First-principles data

r²SCAN+rVV10 run on substrate-free HfO2 film 8 cation layers thick, cut parallel to the (112) plane of the tetragonal P42/nmc crystal, Miller indices referred to a 3.6 × 3.6 × 5.2 Å cell, 2 H2O adsorbed per 36 Å² surface cell on each side (remark: not checked against measurements; it may have no barrier to the lower form; sensitive to the arrangement of H; only metastable; the k-mesh can miss a band edge) finished: mean IE of the two faces = 5.79 eV, mean of the top- and bottom-surface EAs = 1.26 eV, calculated Eg (counting any surface states) = 4.53 eV
r2SCAN run on HfO2 (Pbcn, SG 60) with germanium at 18.8% of cation sites, zero pressure, one Hf26Ge6O64 SQS (remark: not checked against measurements) finished: calculated Eg (counting any defect levels) = 4.36 eV
rev-vdW-DF2 on r²SCAN+rVV10 geometries run on a-SiC:H with 42 at.% H (modeled as Si40C44H60), reaction Si-Si + HF → Si-F + H-Si of one molecule with one Si-Si bond, at one 2.49 Å bond picked for a low product, with the attacked Si bonded to 1 H, 2 C and 1 Si, and the leaving Si to 3 C and 1 Si at angles of 98°, 107° and 135° to the bond (remark: barely checked against measurements; the glass is a bond-switching model; probably about 0.2 eV too low, to judge by coupled cluster on molecules) finished: relative TS energy ΔETS (w.r.t. the gas-phase reactant and guest-free glass) = 1.61 eV, activation energy Ea from the lowest-energy pre-reaction state at the bond = 1.88 eV
r²SCAN+rVV10//rev-vdW-DF2 run on cyclo[CCHCHCHCH] adsorbed on Si-terminated ZrSi2(021) (axes c < a < b) (remark: the same calculation in rev-vdW-DF2 missed its lab check) finished: formation energy with CH4(g) and H2(g) as reference states = 5.79 eV
PBE0-D3(BJ) run on gaseous GaBr3(NH2Me) finished: coordination bond length Ga-Br, central atom to ligand = 2.299 Å, coordination bond length Ga-N, central atom to ligand = 2.055 Å, IAO atomic charge at the Ga center = 0.59 e, net atomic charge of the central gallium atom by Bader partitioning = 1.49 e
ωB97M-V//ωB97X-D3(BJ) run on gas-phase dissociation S(OH)(OEt)⁻ (rearranged) → S(OEt) + OH⁻ (remark: not checked against measurements) finished: 0 K dissociation energy = 2.59 eV
r²SCAN-D4/SMD//B3LYP-D4 run on the aqueous cleavage of the Si-Ge bond of Si(GeH3)2(OH)-GeH3 (a cluster model of SiGe) by water, 3 further explicit waters, in pure water, associative path (remark: this method missed its lab check) finished: free energy of the pre-reaction complex with respect to the isolated reactants at 25 °C = 7.6 kJ/mol, free energy of intermediate 1 (adduct) at 25 °C with respect to the separated reactants = 71.9 kJ/mol, ΔG(separated reactants → TS2) at 25 °C (H transfer) = 80.3 kJ/mol, G(INT2, adduct) − G(separated reactants) at 25 °C = 81.5 kJ/mol, Gibbs free energy of TS3 (Si-Ge bond cleavage and H transfer) relative to the separated reactants at 25 °C = 80.0 kJ/mol, G(Int3) − G(separated reactants) at 25 °C (Int3: bond cleaved, new group on the centre) = 60.7 kJ/mol
transition-state theory on optB88-vdW//r²SCAN+rVV10 run on W (110), bare, reaction Hf(NMe2)4 → C8H23HfN4* + H* (by C-H scission; Hf(NMe2)4 = tetrakis(dimethylamido)hafnium) at a full inhibitor layer of 2,2,6,6-tetramethyl-3,5-heptanedione (enol) (bound by Hthd → C11H19O2* + ½ H2; 1.3 per nm²), 1.48 nm² supercell, gas pressure 10 Pa (remark: not checked against measurements; assumes that the H is carried off; other bonds change too; with estimated vibrations) finished: log10(r_net / s⁻¹) per site at 150 °C, competing reactions neglected = -6.1, log10(r_net / s⁻¹) per site at 250 °C, competing reactions neglected = -6.3, log10(r_net / s⁻¹) per site at 350 °C, competing reactions neglected = -6.3